DFT results

compound & space group & system & method & E_vac − E_F [eV] \\
\hline
WB2 & R-3m & (11-20) surface, 7.5 Å film & r2SCAN+SOC & 4.9 \\
RbO₂F₂(100) slab & C2/m & 10.0 Å thick layer & PBEsol & 5.9 \\